Computed values

According to rev-vdW-DF2, the surface reaction cyclo[CH(SiCl3)CHCHCHCH](ads) → cyclo[CH(SiCl2)CHCHCHCH](ads) + Cl(ads) on IrSi(011) (Si termination, b < a < c setting) (remark: not checked against measurements) has a reaction energy (each species adsorbed separately) of -1.70 eV. According to r2SCAN on r2SCAN+rVV10 geometries, a Cl atom (in Cl4H2NSi2; bonded to Si; Cl-Si 2.05 Å) of the adsorbed product of the step O-Si(SiCl3)Cl2* + NH3 → O-Si(SiCl3)Cl(NH2)* + HCl (earlier: Si2Cl6 binds at O-H and loses Cl as HCl; SiCl3 = trichlorosilyl) on OH-terminated α-cristobalite SiO2(101) bearing 4.9 single Si–OH groups per square nanometer (coverage 0.61 per nm²) (remark: the product may have lower forms) has a Bader charge of Cl (ground state) of -0.75 e, a Bader charge of Cl (with the core hole, counting its charge) of 0.02 e and an adsorbate's gain of Bader electrons with the core hole (which overstates the charge transfer) of 0.09.